First-principles data

* AuLiTe4 [P2/c]: DFT (PBEsol) (remark: doubtful: it includes the strain energy of another functional's geometry) heat of formation -0.24 eV/atom
* Ba5Ge3H [I4/mcm]: revPBE (remark: doubtful: it includes the strain energy of another functional's geometry) heat of formation -0.48 eV/atom